At the PBEsol on HSE06 geometries level, Mg substituting for Al neighboring Si substituting for Al (MgAl–SiAl) in AlN (charge +1, spin 1/2, about C1 symmetry, nucleus: Mg with 4 N at 1.98 to 2.24 Å, part of the defect, 2.24 Å from the atom with the most spin) (remark: the isotropic part lacks core polarization) shows a ²⁵Mg isotropic hyperfine coupling constant of 3.72 MHz and an anisotropic ²⁵Mg hyperfine coupling constant b (A∥ = a + 2b) of -1.14 MHz.

At the r²SCAN level, a Ga vacancy near the interface of Al2O3 on As-terminated In0.5Ga0.5As(001) (2.4 Å into the In0.5Ga0.5As from interface 2, the lower As-terminated (001) face of In0.5Ga0.5As against Al2O3, at a site bonded to 4 As) (remark: one site in one model; one charge is only metastable; the defect moves or rebonds away from this site; not converged with the cell's size; the same calculation in HSE06 missed its lab check) shows a thermodynamic charge-state transition energy (+3/+2) from the valence band top of In₀.₅Ga₀.₅As of 0.39 eV, a thermodynamic charge-state transition energy (+3/+1) from the valence band top of In₀.₅Ga₀.₅As of -0.32 eV, a thermodynamic charge-state transition energy (+2/+1) from the valence band top of In₀.₅Ga₀.₅As of -1.02 eV, a thermodynamic charge-state transition energy (+1/-1) from the valence band top of In₀.₅Ga₀.₅As of 0.60 eV, a thermodynamic charge-state transition energy (0/-1) from the valence band top of In₀.₅Ga₀.₅As of 0.35 eV and a thermodynamic charge-state transition energy (-1/-2) from the valence band top of In₀.₅Ga₀.₅As of 1.14 eV.

At the rev-vdW-DF2 level, the reaction Ni(tmeda)(CH3)Cl* → Ni(tmeda)Cl* + CH3* on Al-terminated Ni2Al3(10-11) (tmeda: tetramethylethylenediamine) (remark: this method puts whole depositions too far uphill; a bond is so stretched that an adsorbate may be little more than its pieces) shows a reaction energy at infinite separation of the adsorbed species of -0.82 eV.

According to r²SCAN, B diffusion along the Σ5 (210)[001] symmetric tilt grain boundary in fcc Cu (remark: this method missed its lab check) has a relative energy of substitutional B, referenced to the most stable B state there of 0.29 eV and a relative energy of interstitial B, referenced to the most stable B state there of 0.00 eV.

According to r²SCAN, interstitial Au in NbSi2 (P6222) has a q_Bader(Au) of -2.46 e, a local magnetic moment on Au of 0 μ_B, an Ω_rel of 27.4 Å³, a minimum Au-Si distance of 2.27 Å and a minimum Au-Nb distance of 2.75 Å.

According to HSE, Ag substituting for Al (AgAl) in zinc blende AlP (F-43m) has a shortest Ag–P separation, defect charge +1 of 2.50 Å, an Ag displacement from the ideal lattice site, charge state +1 of 0.01 Å, a shortest Ag–P separation, defect charge -2 of 2.43 Å and an Ag displacement from the ideal lattice site, charge state -2 of 0.06 Å.

According to r²SCAN with a full core hole, an O atom (neighbours Ga at 1.81 Å (which has 4 O), In at 2.15 Å (5 O), In at 2.17 Å (7 O)) in amorphous InGaZnO4 (cooled at 3 K/ps) (defect-free, quenched sample 6, 1 eV broadening, energy scale calibrated to ZnO's measured peak) (remark: such values missed their lab check; a learned potential made the glass) has an O K-edge absorption threshold (taken at a cross-section of 0.25 Mb) of 531.58 eV, a centroid energy of the O K-edge absorption spectrum between 528 and 548 eV of 538.49 eV, an O K-edge XANES peak energy (peak 1 of 3) of 534.3 eV, an energy of the 2nd of 3 peaks in the O K-edge XANES of 538.8 eV and an O K-edge absorption peak energy (3rd of 3 peaks) of 545.5 eV.

According to GGA-PBEsol, Co (Fm-3m) (under [100] uniaxial tensile stress) has an E (small strain) of 201 GPa.